a-InGaZnO₄ (6.9 OH/nm²), Hf atom (bonded to 4 N, and to O of the surface) of intact adsorbed Hf(NMe2)4, adsorbed at an areal density of 0.86/nm² by r²SCAN ΔSCF on r²SCAN+rVV10 geometries (remark: its lab check passed, but had no case like this; one small patch, and a learned potential made the glass; the surface is metastable, as it has a lower form; its calibration, in a metal, may not carry over; less sure for a transition metal in a compound) -> binding energy E_b of the hafnium 4f7/2 level with respect to the vacuum level of the surface without adsorbates (calibrated to one measured line) 20.23 eV
the reaction CH4* → CH3* + H* on Ni(111) by RPBE//rev-vdW-DF2 -> barrier height from the adsorbed reactant to the transition state 1.14 eV, transition-state energy relative to the gas-phase reactant 1.21 eV
a-InGaZnO (In:Ga:Zn = 5:1:6), O atom (bonded to 4 Zn; 2.38 Å from the defect) at interstitial H (charge +1; as a hydroxyl; nearest metals Zn at 2.6 Å, Zn at 2.6 Å, In at 2.6 Å, Zn at 2.8 Å and Zn at 2.8 Å) by r2SCAN (remark: not checked against measurements; a learned potential made the glass; includes a lasting rearrangement of the glass; without the cell's charged background, about 0.2 eV higher per unit of positive charge; with the core hole its sign may differ) -> initial-state O 1s core-level shift (CLS) from the mean O binding energy in the defect-free film -0.02 eV, O 1s binding energy shift without final-state effects, relative to the same atom in the absence of the defect 0.46 eV
isolated neutral Sn–Hg diatomic system, lowest potential curve found, separated-atom asymptote set to zero by scalar-relativistic LDA (remark: not checked against measurements) -> potential energy of interaction with the atoms 0.9 Å apart 520.7 eV, potential energy of interaction with the atoms 1 Å apart 331.5 eV, potential energy of interaction with the atoms 1.1 Å apart 215.3 eV, potential energy of interaction with the atoms 1.2 Å apart 140.6 eV, potential energy of interaction with the atoms 1.3 Å apart 90.92 eV, potential energy of interaction with the atoms 1.4 Å apart 58.52 eV
an isolated pair of neutral Y and I atoms, lowest electronic state found, classical scattering by the repulsive part of the potential, by centre-of-mass energy by scalar-relativistic MP2 (remark: not checked against measurements; less sure, as one determinant describes the pair poorly) -> momentum-transfer cross section at 100 eV 5.89 Å², momentum-transfer cross section at 300 eV 3.57 Å², momentum-transfer cross section at 1000 eV 1.90 Å², momentum-transfer cross section at 3000 eV 1.01 Å²
a-SiO₂ (4.1 OH/nm²), B2H6 adsorbed, supercell area of 1.45 nm² by transition-state theory on HSE06-D3(BJ)//r²SCAN+rVV10 (remark: not checked against measurements; one patch of a glass that a learned potential made; the slab has a lower form) -> k_B T² d ln k_des/dT for molecular desorption at 250 °C 0.34 eV, log10 of the first-order rate constant for molecular desorption in s⁻¹ at 150 °C 10.5, log10 of the first-order rate constant for molecular desorption in s⁻¹ at 250 °C 11.3, log10 of the first-order rate constant for molecular desorption in s⁻¹ at 350 °C 11.8, log10 of the first-order rate constant for molecular desorption in s⁻¹ at 450 °C 12.2
reaction Ru(C2H5)Cp(CO)2* + O* → Ru(C2H5)Cp(CO)* + CO2* on Ru(0001) by harmonic transition-state theory on r²SCAN+rVV10//rev-vdW-DF2 (remark: the same calculation in rev-vdW-DF2 missed its lab check on barriers; the saddle is only one stage's, and another may be higher; DFT didn't follow the whole path) -> log10(k_f/s⁻¹) at 200 °C, per site at unit coverages -5.2, log10(k_f/s⁻¹) at 300 °C, per site at unit coverages -2.1, log10(k_f/s⁻¹) at 400 °C, per site at unit coverages 0.0, log10 of the site-normalized backward rate constant in s⁻¹ at unit coverages, 300 °C 4.0
Zn and Hf co-doped wurtzite Al₀.₆₇Sc₀.₃₃N (2.08% and 2.08% of cation sites, respectively), fully relaxed, single Al₃₀Sc₁₆HfZnN₄₈ SQS by r²SCAN+rVV10 -> average Born effective charge of Hf perpendicular to the c axis 3.65 e, average Born effective charge of Hf, ∥ c 4.48 e, average Born effective charge of N perpendicular to the c axis -2.77 e, average Born effective charge of N, ∥ c -2.95 e
polar o-phase (Pca21) HfO₂ (101) film with 8 layers of metal ions and vacuum on both sides, polar axis c, with 1 × (3 O replaced by 2 N) on each face per 36 Å² cell, faces named by its polarization as cut by r²SCAN+rVV10 (remark: not checked against measurements; the film left that phase as it relaxed, and what it became depends on the search) -> out-of-plane distance between metal-ion layers 7 and 8, numbered from the positively poled face 1.474 Å
amorphous In-Ga-Zn oxide (In:Ga:Zn = 2:2:1), O atom (bonded to 2 In and 1 Ga at 1.84 to 2.09 Å), defect-free, quenched sample 8 by r2SCAN (remark: such values missed their lab check; a learned potential made the glass) -> ¹⁷O C_Q 4.68 MHz, asymmetry parameter η of the electric field gradient tensor 0.26
bare Ir(111), reaction OH* → O* + H* (ligand's decomposition on a metal; following H2O → OH* + H), 1.02 nm² cell by r²SCAN+rVV10 -> transition-state Bader charge of the reacting O atom -0.79 e, transition-state Bader charge of the reacting H atom 0.21 e
gaseous InMe(NH3), name: ammine(methyl)indium by binary-encounter-Bethe (BEB) theory on Hartree-Fock orbitals with an ωB97M-V threshold (remark: not checked against measurements) -> Maxwellian EII rate coefficient at kT_e = 2 eV 1.4e-15 m³/s, Maxwellian EII rate coefficient at kT_e = 3 eV 6.4e-15 m³/s, Maxwellian EII rate coefficient at kT_e = 5 eV 2.6e-14 m³/s, Maxwellian EII rate coefficient at kT_e = 10 eV 9.8e-14 m³/s
reaction TiCpCl2* → TiCpCl* + Cl* on N/Ti-terminated TiN(100) by RPBE//rev-vdW-DF2 (remark: this method puts whole depositions too far uphill) -> energy of reaction with all species adsorbed separately 0.38 eV
gas-phase DI channel e⁻ + SiCl₂(SH) → 2e⁻ + SiCl(SH)⁺ + Cl by B2GP-PLYP-D3(BJ)//ωB97X-D3(BJ) (remark: not checked against measurements) -> thermodynamic threshold (T = 0 K) 11.79 eV
ZrRhP (Pnma), short axis b, intermediate axis a, long axis c by r2SCAN -> cell parameter a 6.517 Å, cell length b 3.800 Å, cell parameter along the c axis 7.407 Å
gas-phase dissociative electron attachment e⁻ + GeMe → Ge⁻ + CH3 by PBE0-D3(BJ)//ωB97X-D3(BJ) (remark: not checked against measurements) -> thermodynamic threshold (T = 0 K) 1.28 eV
wz-GaN with a cation-site Gd concentration of 33.3%, (0001) film, in-plane biaxial strain +3%, a single quasi-random Ga₃₂Gd₁₆N₄₈ configuration by r²SCAN+rVV10 -> cell volume normalised by the number of cation sites 27.66 Å³, c-to-a ratio 1.482, mean internal coordinate u 0.4012, mean biaxial stress (tension positive) 6.6 GPa
TaSiAs (P4/nmm), after r2SCAN structural relaxation by LAK + Boltzmann transport with a constant mean free path (remark: the same calculation in r2SCAN missed its lab check; the mean Hall coefficient's sign depends on the scattering that is assumed) -> weak-field ordinary Hall coefficient at 295 K with the magnetic field along the a axis 0.394 ×10⁻¹⁰ m³/C, low-field ordinary Hall coeff. (295 K, B ∥ c, n-type negative) 9.55 ×10⁻¹⁰ m³/C, ordinary ⟨R_H⟩ (295 K, B → 0, orientation average) 3.45 ×10⁻¹⁰ m³/C
a (111) superlattice of perovskite SrTiO3 and BaZrO3, 3 and 1 cation planes in turn, stress-free, space group P1, pseudocubic axes a ≤ b ≤ c by PBEsol (remark: not checked against measurements; its symmetry isn't settled) -> a-axis lattice constant 3.966 Å, b-axis length 3.968 Å, unit-cell edge length c 3.968 Å, cell volume per formula unit 62.44 Å³, mean bridging-anion bond angle between neighbouring octahedra 170.6 °, largest absolute difference between a cell angle and 90° 0.1 °
amorphous Al2SiO5, one H2 molecule by rev-vdW-DF2 on r²SCAN+rVV10 geometries (remark: not checked against measurements; a learned potential made the glass; in some cells counted from a lower form of the glass) -> migration barrier from the lowest-energy site to the highest saddle point on the most favorable path through the glass, median across 5 simulation cells 1.25 eV
TaC (Fm-3m), bound O–vacancy pair, with the vacancy on the C site,, O neighboring 6 Ta, incl. C vacancy formation, μ_O from O₂(g), μ_C from pure C by r²SCAN+rVV10 on rescaled r²SCAN geometries (remark: not checked against measurements) -> energy of solution ΔE_sol (ZPE not included) -2.54 eV, solution energy E_sol with r²SCAN ZPE -2.53 eV
amorphous Ta2O5 with 4.7 OH per nm², reaction O-H* + HfCl4 → O-HfCl3* + HCl at a full inhibitor layer of butanethiol (bound by BuSH + OH* → C4H9S* + H2O; 3.1 per nm²), less one molecule per cell,, 1.27 nm² cell by ωB97M-V//r²SCAN+rVV10 (remark: not checked against measurements; one patch of a glass that a learned potential made; the separated products may be too high; the slab has a lower form) -> reaction energy including product desorption, relative to the separated reactants -0.83 eV
N₂ molecule at an interstitial site in amorphous InGaZnO with an In:Ga:Zn ratio of 10:1:1, avg. of sites next to voids, E_C − E_F = 0, ref. N₂(g) by HSE06 (remark: a learned potential made the glass; not checked against measurements; without dispersion) -> ΔE_f (charge 0) 1.51 eV
SiCl₃F/Mo₃Si(110) (Si-terminated) by optB88-vdW//rev-vdW-DF2 (remark: the same calculation in rev-vdW-DF2 missed its lab check) -> energy of adsorption (negative = exothermic) -0.52 eV, energy of formation from HF(g), SiH₄(g), HCl(g) and H₂(g) -4.28 eV